Formula  Case  Functional  Remark  Adsorption energy E<sub>ads</sub> before reaction (negative = exothermic) [eV]  Product energy relative to the separated reactants [eV]
F/Si(111) at a coverage of one F on every top-layer Si atom  etch step (*Si)3SiF + HCl(g) → (*Si)2SiClF + *SiH (HCl breaking the Si-Si back bond), in-plane cell area of 1.15 nm²  HSE06-D3(BJ)//r2SCAN+rVV10  not checked against measurements  -0.11  -0.05